{"formula": "molybdenum mononitride", "sg": "Pnma, no. 62", "case": "interstitial oxygen diffusion, O on a N site with the N atom pushed out at rest, highest saddle for 3D diffusion, O coordinated by 1 N, host N displaced from lattice sites", "xc": "DFT (r2SCAN)", "lowest of the three local vibrational mode energies of O (host atoms fixed) [meV]": 52, "energy quantum of the second-highest of the three localised oxygen vibrations with the host held fixed [meV]": 57, "vibrational quantum hν of O in a rigid host (stiffest of three modes) [meV]": 102}